Simulation summary

Cd3Mg3SeTe5 (space group P3m1, no. 156) by HSEsol → calculated widest gap in the density of states around E_F 1.826 eV, calculated gap between the highest occupied and lowest unoccupied levels 1.826 eV
w-BN (space group P63mc, no. 186), neutral V_{B}, 36-site supercell by PBE (remark: doubtful: the moment doesn't fit the electron count, so bands are partly filled on this k-mesh) → calculated widest gap in the density of states around E_F 4.588 eV, calculated gap between the highest occupied and lowest unoccupied levels 0.000 eV [observed: undoped BN (h-BN, P63/mmc): band gap 5.9 eV (approximate)]
Ga2S2Te (space group I41md, no. 109), As_{Te}, 25% As-doped by B3LYP (remark: doubtful) → calculated widest gap in the density of states around E_F 1.742 eV
AgBaGeLiSe4 (space group I-4, no. 82) by HSE06@PBE → calculated widest gap in the density of states around E_F 1.734 eV, calculated gap between the highest occupied and lowest unoccupied levels 1.734 eV